Calculated properties

crystal	theory	remark	result	measured
InAlP (In fraction 0.3125)/AlGaAs (Al fraction 0.375), strained to GaAs (001)	HSE06 with spin–orbit coupling	-	electron barrier from In0.3125Al0.6875P into Al0.375Ga0.625As 0.312 eV; hole barrier from In0.3125Al0.6875P into Al0.375Ga0.625As -0.586 eV; calculated band gap Eg of In0.3125Al0.6875P 2.09 eV; calculated band gap Eg of Al0.375Ga0.625As 1.81 eV	-
AlGaN (Al fraction 0.625)/AlGaN (Al fraction 0.5), strained to GaN (10−10)	HSE06 with spin–orbit coupling	-	electron barrier from Al0.625Ga0.375N into Al0.5Ga0.5N -0.145 eV; calculated band gap Eg of Al0.625Ga0.375N 4.29 eV; calculated band gap Eg of Al0.5Ga0.5N 3.98 eV	-
β-(In0.125Ga0.875)2O3/β-(In0.25Ga0.75)2O3, strained to β-(In0.125Ga0.875)2O3 (001)	a dielectric-dependent hybrid with spin–orbit coupling	-	electron barrier from β-(In0.125Ga0.875)2O3 into β-(In0.25Ga0.75)2O3 -0.127 eV; calculated band gap Eg of β-(In0.125Ga0.875)2O3 4.74 eV; calculated band gap Eg of β-(In0.25Ga0.75)2O3 4.56 eV	-
SiGe (Ge fraction 0.84375)/Si0.8125Ge0.0625Sn0.125, strained to Si0.8125Ge0.0625Sn0.125 (110)	HSE06 with spin–orbit coupling	-	electron barrier from Si0.15625Ge0.84375 into Si0.8125Ge0.0625Sn0.125 -0.370 eV; hole barrier from Si0.15625Ge0.84375 into Si0.8125Ge0.0625Sn0.125 0.327 eV; calculated band gap Eg of Si0.15625Ge0.84375 0.864 eV; calculated band gap Eg of Si0.8125Ge0.0625Sn0.125 0.820 eV	-
GaSb/GaAs0.375Sb0.625 on GaSb(001)	HSE06 with spin–orbit coupling	-	electron barrier from GaSb into GaAs0.375Sb0.625 -0.377 eV; hole barrier from GaSb into GaAs0.375Sb0.625 0.0415 eV; calculated band gap Eg of GaSb 0.589 eV; calculated band gap Eg of GaAs0.375Sb0.625 0.254 eV	-
LaGa0.75Sc0.25O3/SrSnO3, strained to SrHf0.5Ge0.5O3 (001)	a dielectric-dependent hybrid with spin–orbit coupling	this method failed a lab check: barrier for electrons	electron barrier from LaGa0.75Sc0.25O3 into SrSnO3 -2.59 eV	-
In0.1875Al0.1875Ga0.625As/CdS, strained to In0.1875Al0.1875Ga0.625As (110)	HSE06 with spin–orbit coupling	this method failed a lab check: barrier for electrons	electron barrier from In0.1875Al0.1875Ga0.625As into CdS -0.432 eV	-
AlAs0.75P0.125Sb0.125/GaPSb (Sb fraction 0.875), strained to InP (110)	HSE06 with spin–orbit coupling	-	electron barrier from AlAs0.75P0.125Sb0.125 into GaP0.125Sb0.875 0.0436 eV; hole barrier from AlAs0.75P0.125Sb0.125 into GaP0.125Sb0.875 -1.01 eV; calculated band gap Eg of AlAs0.75P0.125Sb0.125 1.59 eV; calculated band gap Eg of GaP0.125Sb0.875 0.630 eV	-
β-AlGaO3/β-(Al0.25Ga0.75)2O3, strained to β-(Al0.25Ga0.75)2O3 (−201)	a dielectric-dependent hybrid with spin–orbit coupling	-	electron barrier from β-AlGaO3 into β-(Al0.25Ga0.75)2O3 -0.506 eV; calculated band gap Eg of β-AlGaO3 6.23 eV; calculated band gap Eg of β-(Al0.25Ga0.75)2O3 5.55 eV	-
ZnCdSe (Zn fraction 0.1875)/InP, strained to InP (110)	HSE06 with spin–orbit coupling	this method failed a lab check: barrier for electrons	electron barrier from Zn0.1875Cd0.8125Se into InP 0.212 eV	-
InP/In0.5Al0.5As on InAs0.875P0.125(001)	HSE06 with spin–orbit coupling	-	electron barrier from InP into In0.5Al0.5As 0.161 eV; hole barrier from InP into In0.5Al0.5As -0.135 eV; calculated band gap Eg of InP 1.06 eV; calculated band gap Eg of In0.5Al0.5As 1.08 eV	-
MgZnO (Mg fraction 0.125)/CdZnO (Cd fraction 0.25), strained to Mg0.125Zn0.875O (10−10)	HSE06 with spin–orbit coupling	-	electron barrier from Mg0.125Zn0.875O into Cd0.25Zn0.75O -0.653 eV; calculated band gap Eg of Mg0.125Zn0.875O 2.74 eV; calculated band gap Eg of Cd0.25Zn0.75O 1.92 eV	-
InAs0.375P0.625/CdSe on GaSb(110)	HSE06 with spin–orbit coupling	this method failed a lab check: barrier for electrons	electron barrier from InAs0.375P0.625 into CdSe 0.173 eV	-
SiGe (Ge fraction 0.5625)/Ge, strained to Si0.25Ge0.75 (001)	HSE06 with spin–orbit coupling	-	electron barrier from Si0.4375Ge0.5625 into Ge 0.228 eV; hole barrier from Si0.4375Ge0.5625 into Ge -0.378 eV; calculated band gap Eg of Si0.4375Ge0.5625 0.855 eV; calculated band gap Eg of Ge 0.704 eV	-
GaP/AlP, strained to GaAs0.3125P0.6875 (001)	HSE06 with spin–orbit coupling	-	electron barrier from GaP into AlP -0.483 eV; hole barrier from GaP into AlP 0.630 eV; calculated band gap Eg of GaP 2.03 eV; calculated band gap Eg of AlP 2.18 eV	the interface of AlP with GaP (zincblende): valence band offset 0.55 eV (GaP's edge is the higher)
In0.9375Al0.0625As0.875Sb0.125/In0.5Al0.5As0.25Sb0.75, strained to GaSb (001)	HSE06 with spin–orbit coupling	-	electron barrier from In0.9375Al0.0625As0.875Sb0.125 into In0.5Al0.5As0.25Sb0.75 0.990 eV; hole barrier from In0.9375Al0.0625As0.875Sb0.125 into In0.5Al0.5As0.25Sb0.75 -0.257 eV; calculated band gap Eg of In0.9375Al0.0625As0.875Sb0.125 0.250 eV; calculated band gap Eg of In0.5Al0.5As0.25Sb0.75 0.983 eV	-